Ba$_{12}$Sr$_{10}$CaMg (#12) by PET-OMat-S (machine-learned potential) (remark: doubtful: the cell and its end members may not have kept one structure) => E$_{mix}$ (ref. Ba$_6$Sr$_5$Ca and Ba$_6$Sr$_5$Mg, both Immm) 0.287 meV per atom